Simulation summary

formula	space group	case	method	remark	result
bare InP (001) slab with a mixed-dimer 2×4 reconstruction	-	reaction CCl4(g) → CCl3* + Cl* (dissociative adsorption; CCl3 goes to the P atom and Cl to the In atom) at the two atoms of one dimer (bare In and bare P), surface supercell of 2.77 nm²	rev-vdW-DF2//r2SCAN+rVV10	r2SCAN+rVV10 missed its lab check on barriers	energy barrier measured from the adsorbed state 0.32 eV; ETS relative to separated reactants -0.06 eV; barrier for the reverse reaction 2.11 eV; energetic span of the reaction path (largest rise from any state to a later one) 0.32 eV
rock-salt magnesium oxide	-	cobalt-for-magnesium substitution (Co_Mg), net spin moment: 2 μB for charge +1, 3 μB for charge 0, metastable defect configuration for charge +1	HSE06 + one-dimensional multiphonon theory	a lower electronic state was found; from an extrapolated curve; other routes probably dominate; such values missed their lab check badly, and real capture can be far faster	hole capture cross section by direct multiphonon emission at 300 K for the defect in charge state 0 5.9e-19 cm²; hole capture cross section by direct multiphonon emission at 150 K for the defect in charge state 0 8.6e-19 cm²; hole capture cross section by direct multiphonon emission at 450 K for the defect in charge state 0 4.5e-19 cm²; nonradiative hole capture coefficient at 300 K, direct multiphonon emission, for a centre initially in charge state 0 4.6e-12 cm³/s; local Arrhenius activation energy of the cross-section for capturing a hole at charge 0, near 300 K -0.02 eV
(101) surface of α-cristobalite SiO₂ with a single-silanol density of 4.9 nm⁻²	-	surface O atom (bonded to Si, and to Sb of the adsorbate; 0.4 Å below the adsorbate-free surface's top heavy atom) beside the adsorbed product of the step O-Sb(NMe2)2* + H2O → O-Sb(NMe2)(OH)* + HNMe2 (earlier: Sb(NMe2)3 binds at O-H and loses NMe2 as HNMe2), coverage = 0.61/nm2	r2SCAN ΔSCF on r2SCAN+rVV10 geometries	its lab check passed, but had no case like this; the product may have lower forms	O 1s initial-state shift vs. the substrate line -0.06 eV
Ir(111) (clean surface)	-	adsorbed product of the step SiH3* → SiH2* + H* (earlier: SiH4 dissociates at its bond to H), coverage = 0.98/nm2	r2SCAN on r2SCAN+rVV10 geometries	one H had left the Si atom beforehand, which the equation doesn't show; the product may have lower forms	Φ_(surface+adsorbate) 5.05 eV
MoS₂ (2H polytype, P63/mmc) containing 5.8×10²⁰ Nb atoms per cm³ on 3.12% of its Mo lattice sites	-	bulk layered compound, periodic impurities in the neutral charge state, lattice vectors from r2SCAN+rVV10 before doping, SOC off	r2SCAN on r2SCAN+rVV10 geometries	the same calculation in HSE06 missed its lab check	optical effective mass of the undoped host at the same hole concentration in the rigid-band approximation 0.845 m_0; bare plasma energy for the same number of holes in the rigid bands of the undoped host 0.970 eV
ZrO₂ with an amorphous structure	-	reaction Zr-O + HBr → Zr-Br + H-O of one molecule with one Zr-O bond, bond selected as typical, Zr–O distance 2.18 Å, first shell of 7 O for the attacked Zr and 3 Zr for the leaving O, Zr–O–Zr angles involving the bond 102°, 103°	r2SCAN+rVV10	a learned potential made the glass; other bonds change too	ΔZPE of the pre-reaction complex (vs. free molecule + bare glass) 0.10 eV
Si dangling bond (backed by two Si and one Ge) with added NH2 near the interface of SiO2 on Si0.5Ge0.5(001) strained to Si	-	within Si₀.₅Ge₀.₅, 0.8 Å from interface no. 2	HISS	one site in one model; the site was built around H, so may be tight; a lower structure may be missing; its depth differs with its charge; not checked against measurements	passivation reaction energy (negative = exothermic) with N₂ and H₂ molecules as reservoirs, EF at mid-gap of Si₀.₅Ge₀.₅ -2.17 eV; reaction energy of passivation by NH₃ with 1/2 H₂ released (negative if exothermic), EF at mid-gap of Si₀.₅Ge₀.₅ -0.94 eV
gaseous TiEt4	-	name: tetraethyltitanium	binary-encounter-Bethe (BEB) theory on Hartree-Fock orbitals with an ωB97M-V threshold	not checked against measurements	10 eV total electron ionisation (EI) cross-section 0.595 Å²; 12 eV total electron ionisation (EI) cross-section 1.73 Å²; 15 eV total electron ionisation (EI) cross-section 4.11 Å²; 20 eV total electron ionisation (EI) cross-section 10.2 Å²; 30 eV total electron ionisation (EI) cross-section 18.8 Å²; 50 eV total electron ionisation (EI) cross-section 25.8 Å²
clean, dimerized Si₀.₅Ge₀.₅(100) with p(2x2) dimer buckling	-	C atom (in CO; bonded to O, and to Si of the surface) of reacted Mo(CO)6 (split into C5MoO5 (on Ge and Si) and CO (on Si)), coverage = 0.82/nm2	PBEsol ΔSCF on r2SCAN+rVV10 geometries	its lab check passed, but had no case like this; one random arrangement of the alloy; other products may be lower; less sure, as electrons probably drifted into a level that the hole pulls down	binding energy Eb of the carbon 1s level with respect to the vacuum level of the surface without adsorbates (calibrated to one measured line) 291.41 eV
monoclinic hafnium oxide	-	indium-for-hafnium substitution adjacent to a carbon-for-oxygen substitution (In_Hf–C_O), charge 0, spin 1/2, on the O site with 3 Hf at a mean 2.08 Å, about C1 symmetry, nucleus: In with 5 O at 2.05 to 2.42 Å and 1 C at 2.10 Å, part of the defect, 2.1 Å from the atom with the most spin	r2SCAN on HSE06 geometries	-	quadrupolar coupling constant CQ of ¹¹⁵In -472 MHz; net spin within the atom's Voronoi cell -0.003 electrons
BaZrO₃ (perovskite, 8 f.u.) with Y-for-Zr substitution (×2) and O vacancy (×1)	-	most stable configuration found, relaxed to zero stress, Pmm2, apc ≤ bpc ≤ cpc	DFT-LDA	not checked against measurements; includes local shifts around the defects	avg. Zr polar shift ∥ a 0.000 angstrom; mean polar off-centring of zirconium along the b axis 0.028 angstrom; mean Zr polar displacement along the c axis 0.000 angstrom
isolated Zr adatom on Al(111)	-	-	transition-state theory on r2SCAN+rVV10	this method missed its lab check on barriers; only a scale, as the barrier is under 3 kT	hopping rate per path in the easiest direction at 250 °C 1.3e+11 s⁻¹; hopping rate per path in the easiest direction at 400 °C 2.3e+11 s⁻¹
β-phase Si₃N₄(0001) with 6.0 NH₂ and 6.0 NH per nm² and 1.3 HF per nm² adsorbed on it	-	removal of one surface atom as NH3(g), cell area 1.50 nm²	rev-vdW-DF2//r2SCAN+rVV10	not checked against measurements; an upper bound	removal energy at the easiest site found, with any ligands taken from the surface 0.30 eV
Ni(CO)₃ on the Si-terminated (111) surface of NiSi₂ precovered with 15.6 Ni/nm²	-	A = 1.15 nm²	rev-vdW-DF2	this method missed its lab check on clean surfaces	formation energy w.r.t. Ni(s) + CH₄(g) + H₂O(g) + H₂(g) 3.16 eV
the gas-phase ligand exchange Mo(CH2CHCH2)Cp(CO)2 + AlH(CH3)2 → MoHCp(CO)2 + Al(CH2CHCH2)(CH3)2	-	-	ωB97M-V//ωB97X-D3(BJ)	not checked against measurements	singlet TS enthalpy at 298 K with respect to the isolated reactants (step 2 of 2) 63.0 kJ mol⁻¹
glassy Ga₂O₃	-	Ga atom (bonded to 5 O and 1 H; to 5 O without the defect; 2.05 Å from the defect) at interstitial H (charge -1; as H on metal; nearest metals Ga at 1.6 Å, Ga at 2.0 Å, Ga at 3.1 Å, Ga at 3.6 Å and Ga at 3.6 Å)	LAK on r2SCAN geometries	such values missed their lab check; a learned potential made the glass; usually not the lowest form at this charge	gallium-71 quadrupolar coupling C_Q -12.6 MHz
theta-alumina	-	magnesium-for-aluminum substitution adjacent to a gallium-for-aluminum substitution (Mg_Al–Ga_Al), charge +1, spin 1, on the Al site with 4 O at a mean 1.77 Å and the Al site with 6 O at a mean 1.93 Å, about C1 symmetry, nucleus: Mg with 6 O at 1.94 to 2.12 Å, part of the defect, 2.12 Å from the atom with the most spin	DD-PBE0 on HSE06 geometries	-	²⁵Mg quadrupolar coupling constant CQ -10.3 MHz; net spin within the atom's Voronoi cell -0.007 electrons
hexagonal La2O3	P-3m1	interstitial O, net spin 0 μB at charge 0 and 1 μB at charge -1, in a metastable form at charge -1	HISS	one charge is never the lowest (negative U); from an extrapolated curve; such barriers missed their lab check, and real ones can be far lower	electron capture barrier Eb (classical, CCD, initial charge state q = 0) 0.14 eV; nonradiative electron capture barrier in the Marcus approximation, charge state 0 before capture 0.15 eV
amorphous phase of In-Ga-Zn-O with 3:1:1 cation stoichiometry	-	O atom (bonded to 2 In, 1 Ga and 1 Zn; 2.62 Å from the defect) at an O vacancy (charge +2; the missing O was bonded to 2 In and 2 Zn; nearest metals Zn at 2.2 Å, In at 2.5 Å, Zn at 2.6 Å, In at 2.7 Å and Zn at 3.6 Å)	r2SCAN meta-GGA	not checked against measurements; a learned potential made the glass; without the cell's charged background, about 0.2 eV higher per unit of positive charge; with the core hole its sign may differ	O 1s BE shift (initial state only) vs. mean O BE of the defect-free film 0.54 eV; ΔEB(O 1s, initial state) with respect to the same site in the defect-free cell 0.44 eV
outward diffusion of H at the Si-terminated Mo3Si(110) surface	-	the most weakly bound atom of an adsorbed layer of 10.3 H atoms/nm² (7 per cell), with the others left on the surface, from its most stable site up to 2.15 Å deep to that on the surface, no tunneling	RPBE + harmonic transition-state theory on rescaled rev-vdW-DF2 geometries and vibrations	not checked against measurements; a lower route may have been missed	lg(k/s⁻¹) at 200 °C 9.5; lg(k/s⁻¹) at 300 °C 10.1; lg(k/s⁻¹) at 400 °C 10.6
Ga-Zn-O in the amorphous phase (Ga:Zn at. ratio 1:5)	-	Ga atom (bonded to 4 O; 3.38 Å from the defect) at an O vacancy holding two H (charge 0; as two H on metals; the missing O was bonded to 2 Ga and 1 Zn; nearest metals Ga at 1.8 Å, Zn at 2.0 Å, Ga at 2.8 Å, Zn at 3.2 Å and Zn at 3.3 Å)	LAK on r2SCAN geometries	such values missed their lab check; a learned potential made the glass; includes a lasting rearrangement of the glass	gallium-71 quadrupolar coupling C_Q 9.2 MHz
fluorine-terminated m-ZrO₂(-111) with a F surface density of 18.0 nm⁻²	-	reaction Zr(OCH3)3* + F* → Zr vacancy + ZrF(OCH3)3(g) at a top Zr atom (originally bonded to 6 F; already out on the surface, 6.4 Å from its lattice site), reconstructed surface, 1.33 nm² cell	RPBE//r2SCAN+rVV10	not checked against measurements; includes a rearrangement of the surface; the surface has many rebuilt forms, and lower ones may exist; the surface is metastable, as it has a lower form	ΔE_des of the etch product -1.18 eV
O vacancy near the amorphous Hf₀.₅Zr₀.₅O₂/amorphous SiO₂ interface	-	1.2 Å into the amorphous Hf0.5Zr0.5O2 from interface 1, total charge +2, reaction: H in the O vacancy + H on a nearby anion → the vacancy + H2	r2SCAN + harmonic transition-state theory	one path at one site in one model; may include a change elsewhere in the stack; only H's modes are counted; no tunnelling; not checked against measurements	forward kinetic isotope effect, kH/kD, at 125 °C 4.6; forward kinetic isotope effect, kH/kD, at 400 °C 2.6; kr,H/kr,D at 125 °C 2.5; kr,H/kr,D at 400 °C 2.1
interstitial H near the a-La₂O₃/a-HfO₂ interface	-	distance to interface 2 = 5.3 Å, in a-La₂O₃, local coordination 1 La + 1 O at q = +1, 3 La at q = -1	HISS	one site in one model; shallow levels aren't counted; includes a wider rearrangement of the stack	equilibrium charge state for EF = E_VBM of a-La₂O₃ 1 e; thermodynamically stable charge state for EF at the a-La₂O₃ CBM -1 e
Al₄Sb₃As	P-43m	interstitial iron (Feᵢ), ordered alloy	DD-RSH-CAM	a lower state may be missing; a less sure level; this method missed its lab check on levels	zero-phonon line (ZPL) for hole capture at q = +1 0.81 eV; relaxation energy for hole capture in charge state +1 0.14 eV; mean phonon energy ħω for hole capture at q = +1 37 meV; lower-bound Huang-Rhys factor for capture of a hole by the defect with charge +1 3.8; classical activation energy for non-radiative capture of a hole by the defect with charge +1 0.81 eV; free-to-bound emission peak (radiative hole capture, initial q = +1) 0.67 eV
amorphous In-Ga oxide (In:Ga = 2:1)	-	Ga atom (bonded to 5 O; 3.89 Å from the defect) at an O vacancy holding one H (charge -1; as H on metal; the missing O was bonded to 4 In; nearest metals In at 2.1 Å, In at 2.2 Å, In at 2.3 Å, In at 2.4 Å and Ga at 2.7 Å)	r2SCAN meta-GGA	not checked against measurements; a learned potential made the glass; it may ionize in a larger cell; metals trap two of the electrons, and in HSE06 such forms are almost never as stable as charge +1; without the cell's charged background, about 0.2 eV higher per unit of positive charge; with the core hole its sign may differ	Ga 1s BE shift (initial state only) vs. mean Ga BE of the defect-free film -0.05 eV; ΔEB(Ga 1s, initial state) with respect to the same site in the defect-free cell 0.06 eV
diamond-cubic Ge	Fd-3m	As on Ge's site next to B on Ge's site, at the measured lattice, charge 0, C3v symmetry, local vibrational mode: the 2nd highest of 2	DFT (PBEsol)	-	harmonic mode frequency ω (64-site supercell, Brillouin zone sampled at one point) 462 cm^-1
cubic boron nitride	-	oxygen-for-nitrogen substitution adjacent to a beryllium-for-boron substitution (O_N–Be_B), lowest-energy configuration for each charge state	r2SCAN meta-GGA	not checked against measurements	P_min (q = 0), lowest principal value of the elastic dipole tensor Pij (P > 0 for expansion) 4.4 eV; intermediate eigenvalue of the elastic dipole tensor in charge state 0 (positive for lattice expansion) 6.2 eV; elastic dipole tensor, max. principal value (q = 0, > 0 for expansion) 6.2 eV
TiN(111) with 1 ML O in the next-layer N positions and H on one third of the O	-	band of the symmetric Mo-O stretch of O bonded to Mo (one mode per cell) at the reacting site after the step O-H* + MoO2Cl2 → O-MoO2Cl* + HCl, simulation cell of 0.9 nm²	rev-vdW-DF2	such values missed their lab check in r2SCAN+rVV10; an idealized termination; the product may have lower forms	harmonic vibrational frequency 937 cm^-1
RP Sr₅Hf₄O₁₃	-	unstressed polar Cmc2₁ phase, ideal Ruddlesden-Popper axes with a ≤ b	DFT-LDA	the same calculation in r2SCAN+rVV10 missed its lab check	wavenumber of the soft transverse optical phonon polarised along a 137 cm^-1; soft-mode frequency ωs in the b direction 137 cm^-1; frequency of the c-polarised soft phonon 146 cm^-1; soft-mode fraction of the ionic dielectric tensor component ε_ion,aa 0.11; relative contribution of the soft mode to the lattice dielectric constant along b 0.11; relative contribution of the soft mode to the lattice dielectric constant along c 0.14
(Li, Ta)-codoped GaN in the rocksalt structure (4.17% and 4.17% of cation sites, respectively)	-	0 GPa, Ga₄₄Li₂Ta₂N₄₈ quasirandom supercell, single configuration	r2SCAN+rVV10	-	Ga effective coordination number 5.9; mean Ga bond length 2.102 angstrom; Ta effective coordination number 5.7; mean Ta bond length 2.083 angstrom; Li effective coordination number 5.9; mean Li bond length 2.216 angstrom
bare amorphous InGaZnO4	-	etch step Cl2(g) → Cl (on 1 O) + Cl (on 1 Zn) (Cl2 breaking its Cl-Cl bond), 1.16 nm² cell	HSE06-D3(BJ)//r2SCAN+rVV10	not checked against measurements; one patch of a glass that a learned potential made; the molecule's bond ends only stretched, and its full parting wasn't followed	product energy minus the sum of the isolated reactant energies -1.09 eV